* WC (P6̄m2), Br at a vacancy trap on the C sublattice: r2SCAN+rVV10 on rescaled r2SCAN geometries (remark: not checked against measurements; the small cell strains the interstitial, raising its energy) log10 of the vacancy-to-host-atom ratio at which half of the bromine is trapped at 100 °C -103.2, log10 of the vacancy-to-host-atom ratio at which half of the bromine is trapped at 400 °C -56.9, log10 of the vacancy-to-host-atom ratio at which half of the bromine is trapped at 800 °C -35.4